PBEsol predicts that the (100) surface of ZrSiTe in P4/nmm (20.4 Å film) has a mean distance to the closest neighbouring atom of 2.743 Å, a film thickness measured between the outermost atomic centers of 18.94 Å and a minimum nearest-neighbour distance of 2.491 Å.

PBEsol predicts that a (100)-oriented tetragonal rutile tin dioxide surface (4.8 Å thick film) has a mean distance to the closest neighbouring atom of 2.017 Å, a film thickness measured between the outermost atomic centers of 4.462 Å and a minimum nearest-neighbour distance of 2.011 Å.